Calculated properties

BiCuNiO4 in Imma was studied in r²SCAN+U, where its average atomic basin volume of bismuth from Bader analysis equals 13.3 Å^3, its average atomic basin volume of copper from Bader analysis equals 13.5 Å^3, its average atomic basin volume of nickel from Bader analysis equals 8.9 Å^3 and its average atomic basin volume of oxygen from Bader analysis equals 12.6 Å^3.
Within r²SCAN, GdIr3B2 in P6/mmm is found to have an average atomic basin volume of gadolinium from Bader analysis of 15.5 Å^3, an average atomic basin volume of iridium from Bader analysis of 17.2 Å^3 and an average atomic basin volume of boron from Bader analysis of 6.7 Å^3.
β-pyrochlore KOs2O6 was studied in r²SCAN, where its average atomic basin volume of potassium from Bader analysis equals 23.4 Å^3, its average atomic basin volume of osmium from Bader analysis equals 10.2 Å^3 and its average atomic basin volume of oxygen from Bader analysis equals 13.9 Å^3.
Within r²SCAN, Sc6Sb3AsSe2 in C2/m is found to have an average atomic basin volume of scandium from Bader analysis of 11.8 Å^3, an average atomic basin volume of antimony from Bader analysis of 36.6 Å^3, an average atomic basin volume of arsenic from Bader analysis of 31.9 Å^3 and an average atomic basin volume of selenium from Bader analysis of 30.9 Å^3.
Sb5Se5S2 in C2/m was studied in r²SCAN+rVV10, where its average atomic basin volume of antimony from Bader analysis equals 23.5 Å^3, its average atomic basin volume of selenium from Bader analysis equals 30.4 Å^3 and its average atomic basin volume of sulfur from Bader analysis equals 27.5 Å^3.
Within r²SCAN, Ag9InAl2 in P4/mmm is found to have an average atomic basin volume of silver from Bader analysis of 18.2 Å^3, an average atomic basin volume of indium from Bader analysis of 18.2 Å^3 and an average atomic basin volume of aluminum from Bader analysis of 12.0 Å^3.
Cs3B3Se10 in P-1 was studied in r²SCAN+rVV10, where its average atomic basin volume of cesium from Bader analysis equals 37.8 Å^3, its average atomic basin volume of boron from Bader analysis equals 6.4 Å^3 and its average atomic basin volume of selenium from Bader analysis equals 32.2 Å^3.
Within r²SCAN, BaAgZnF7 in P2_1/c is found to have an average atomic basin volume of silver from Bader analysis of 12.3 Å^3, an average atomic basin volume of barium from Bader analysis of 23.7 Å^3, an average atomic basin volume of zinc from Bader analysis of 8.5 Å^3 and an average atomic basin volume of fluorine from Bader analysis of 13.4 Å^3.
Tl3InGa2I6 in C2/m was studied in r²SCAN+rVV10, where its average atomic basin volume of thallium from Bader analysis equals 33.5 Å^3, its average atomic basin volume of indium from Bader analysis equals 31.1 Å^3, its average atomic basin volume of gallium from Bader analysis equals 25.2 Å^3 and its average atomic basin volume of iodine from Bader analysis equals 48.0 Å^3.
Within r²SCAN+rVV10, C18H17Cl2NO5 in P1 is found to have an average atomic basin volume of carbon from Bader analysis of 9.6 Å^3, an average atomic basin volume of hydrogen from Bader analysis of 6.2 Å^3, an average atomic basin volume of oxygen from Bader analysis of 15.6 Å^3, an average atomic basin volume of nitrogen from Bader analysis of 7.3 Å^3 and an average atomic basin volume of chlorine from Bader analysis of 30.0 Å^3.
Within r²SCAN, platinum monoboride in P-1 is found to have an average atomic basin volume of platinum from Bader analysis of 16.8 Å^3 and an average atomic basin volume of boron from Bader analysis of 6.7 Å^3.
PbPdBr6 in C2/c was studied in r²SCAN+rVV10, where its average atomic basin volume of lead from Bader analysis equals 24.5 Å^3, its average atomic basin volume of palladium from Bader analysis equals 14.1 Å^3 and its average atomic basin volume of bromine from Bader analysis equals 32.5 Å^3.